Computed values

tetragonal MgAs2 (I4122) / PET-MAD-S 1.6 (machine-learned potential) / shear modulus (VRH average) 19.00 GPa / Young's modulus (Voigt–Reuss–Hill average) 48.83 GPa / elastic constant C11 49.42 GPa / elastic constant C12 34.83 GPa / elastic constant C13 24.62 GPa / elastic constant C33 74.73 GPa
monoclinic LaCuSrSe3 (P21/m) / PBEsol / calculated minimum direct band gap 0.592 eV
tetragonal Au2RuCo (I-4m2) / OFR2 / enthalpy of formation 0.37 eV per atom
tetragonal Cs4TeSe (P4/mmm) / PET-OMAD-S (machine-learned potential) / elastic constant C44 3.47 GPa / ν_VRH 0.351 / longitudinal acoustic velocity (polycrystalline average) 2.110 km/s / isotropic aggregate V_S 1.011 km/s / Debye temperature derived from elastic moduli 90.87 K
rhombohedral Pb4SSe2Te (R3m) / MN15-L / harmonic average of the effective mass of holes over crystal directions 0.695 m0
hexagonal In2Pd4YCa (P-6m2) / MACE-MPA-0 (machine-learned potential) / enthalpy of formation -0.75 eV per atom
PbBi2S4 (R-3m) / r2SCAN+rVV10 / harmonic average of the effective mass of holes over crystal directions 0.691 m0
CsKNaSb (P-3m1) / MACE-MPA-0 (machine-learned potential) / enthalpy of formation -0.43 eV per atom
KLaCs2I6 (R3), on the lattice of KLaTl2I6 / HSE06 / calculated minimum direct band gap 4.633 eV
monoclinic HZO (HfZrO4) (Pc), -0.5% biaxial strain in the (001) plane / PBEsol / calculated minimum direct band gap 4.181 eV
hexagonal SnTi (P63/mmc) / HSE06 / enthalpy of formation -0.15 eV per atom
beta-magnesium silicide, +2.4% uniaxial strain along [001] / WC / strain energy 4.087 meV per atom / uniaxial stress (tension positive) 2.582 GPa